| crystal | system | functional | remark | result |
|---|---|---|---|---|
| amorphous HfO2 with 6.7 OH per nm² | reaction Hf(NMe2)4 → HfC8H24N4(H)* (in which the surface's O-H bond parts, with what it took from the surface in brackets; Hf(NMe2)4 = tetrakis(dimethylamido)hafnium) at a full inhibitor layer of butanoic acid (bound by nPrCOOH + OH* → C4H7O2* + H2O; 5.0 per nm²), 1.19 nm² cell | HSE06-D3(BJ)//r2SCAN+rVV10 | not checked against measurements; a higher saddle may lie on the way; a surface atom is drawn up, over an unknown barrier; an unconfirmed saddle; one patch of a glass that a learned potential made | E$_{TS}$ relative to the separated reactants 2.75 eV; energy barrier with respect to the adsorbed state 3.47 eV |
| Ru(0001) with 1 ML of H in fcc hollow sites | reaction Hf(NMe2)4 → HfC8H24N4(H)* (in which its N bonds to the surface's H, with what it took from the surface in brackets; Hf(NMe2)4 = tetrakis(dimethylamido)hafnium), 1.01 nm² cell, gas at 10 Pa | transition-state theory on rev-vdW-DF2//r2SCAN+rVV10 | this method missed its lab check on sticking probabilities; another reaction may be faster; the product can fall back, so it assumes a further step that takes 1 s | log10 of the net turnover frequency in s⁻¹ at 150 °C, neglecting competing reactions -4.4; log10 of the net turnover frequency in s⁻¹ at 250 °C, neglecting competing reactions -6.8; log10 of the net turnover frequency in s⁻¹ at 350 °C, neglecting competing reactions -8.4; log10 of the net turnover frequency in s⁻¹ at 450 °C, neglecting competing reactions -9.5 |
| clean W(110) surface | reaction Hf(OtBu)4 → C16H35HfO4* + H* (by C-H scission; Hf(OtBu)4 = tetrakis(tert-butoxo)hafnium) at a full inhibitor layer of butanethiol (bound by BuSH → C4H9S* + ½ H2; 6.1 per nm²), less one molecule per cell,, 1.48 nm² cell, gas at 10 Pa | transition-state theory on rev-vdW-DF2//r2SCAN+rVV10 | not checked against measurements; assumes that the H is carried off; the reference layer relaxed to a lower form; with estimated vibrations | log10 of the net turnover frequency in s⁻¹ at 150 °C, neglecting competing reactions -32.7; log10 of the net turnover frequency in s⁻¹ at 250 °C, neglecting competing reactions -27.9; log10 of the net turnover frequency in s⁻¹ at 350 °C, neglecting competing reactions -24.5 |
| TiN(111) covered by a complete O layer continuing the N sublattice, with H on one third of the O atoms | reaction Ru(cymene)(chd) → Ru(cymene)* + chd (with further changes of bonds; Ru(cymene)(chd) = (1,3-cyclohexadiene)(p-cymene)ruthenium), 0.93 nm² cell | r2SCAN+rVV10 | not checked against measurements | reaction energy between isolated reactants and isolated products, surface annealed 0.55 eV |
| hydroxylated ZrO$_2$(-111) in the monoclinic phase, with 4.5 bridging OH/nm² | reaction [C4H9S]* + MoO2Cl2 → Cl* + [C4H9S]MoO2Cl* at a full inhibitor layer of butanethiol (bound by BuSH + OH* → C4H9S* + H2O; 3.0 per nm²), 1.33 nm² cell, gas at 10 Pa | transition-state theory on r2SCAN+rVV10 | not checked against measurements; from a constrained structure, not a true saddle; in the adsorbed product the ligand only bridges to the surface; no saddle was found; the product can fall back, so it assumes a further step that takes 1 s; with estimated vibrations | log10 of the net turnover frequency in s⁻¹ at 250 °C, neglecting competing reactions 1.9; log10 of the net turnover frequency in s⁻¹ at 400 °C, neglecting competing reactions 1.4; log10 of the net turnover frequency in s⁻¹ at 550 °C, neglecting competing reactions -0.7 |
| clean Cu(111) surface | reaction Si2Cl6 → Si(SiCl3)Cl2* + Cl* at a full inhibitor layer of aniline (bound by aniline → C6H6N* + ½ H2; 5.4 per nm²), 1.48 nm² cell | rev-vdW-DF2//r2SCAN+rVV10 | not checked against measurements; a surface atom is drawn up, over an unknown barrier; from a constrained structure, not a true saddle; its electronic state is in doubt | E$_{TS}$ relative to the separated reactants 2.60 eV; energy barrier with respect to the adsorbed state 2.93 eV; TS energy on the inhibited surface relative to that on the uninhibited surface, each at its best site 2.34 eV |
| bare Rh(111) | bis(ethylcyclopentadienyl)ruthenium adsorbed on a full inhibitor layer of (dimethylamino)trimethylsilane (bound by SiMe3(NMe2) → SiC5H14N* + ½ H2; 2.0 per nm²), less one molecule per cell,, 0.99 nm² cell, gas at 10 Pa | transition-state theory on r2SCAN+rVV10 | not checked against measurements; crowded by its periodic images; r2SCAN+rVV10's magnetism here may be an artefact; with estimated vibrations | log10 θ$_{eq}$ of the intact molecule at 250 °C, neglecting reactions -3.6 |
| amorphous SiO2 with 4.1 OH per nm² | reaction O-[C3H9Si]* + NiCp2 → O-Ni(C5H5)* + [C3H9Si]C5H5 (NiCp2 = bis(cyclopentadienyl)nickel) at a full inhibitor layer of (dimethylamino)trimethylsilane (bound by SiMe3(NMe2) + H* → SiC3H9* + C2H7N; 2.8 per nm²), less one molecule per cell,, 1.45 nm² cell | optB88-vdW//r2SCAN+rVV10 | not checked against measurements; a higher saddle may lie on the way; an unconfirmed saddle; one patch of a glass that a learned potential made; the slab has a lower form | E$_{TS}$ relative to the separated reactants 2.51 eV; energy barrier with respect to the adsorbed state 3.41 eV |